First-principles data

A (11-20) slab of BaTiF6 (R-3m) (11.1 Å film) was studied in vdW-DF3-opt2, where its calculated direct gap E_g,dir equals 4.452 eV.

The (11-20) surface of In3Ga2As2Sb3 (R3m) (4.4 Å film) was studied in HISS, where its calculated direct gap E_g,dir equals 2.251 eV.

MgCdTe2 (Cm) was studied in DFT-HSE06, where its calculated direct gap E_g,dir equals 2.321 eV.

Within r2SCAN+rVV10+SOC, a sheet of Ge2SnF8 (C2/m) (1 layer) is found to have a calculated direct gap E_g,dir of 4.108 eV.